Simulation summary

[Ru(C$_{2}$H$_{3}$N$_{3}$)$_{2}$(H$_{2}$O)$_{4}$]²⁺(aq), octahedral, singlet, ligand bound by 2 ring N, protonated at ring N ×2; ligand, in any protonation state: 1,2,4-triazole by ωB97M-V/SMD//B3LYP-D4 with no outer waters → lowest Wiberg bond order from Ru to the ligand's ring N 0.45, highest Wiberg bond order from Ru to the ligand's ring N 0.47, lowest Wiberg bond order from Ru to water 0.24, highest Wiberg bond order from Ru to water 0.30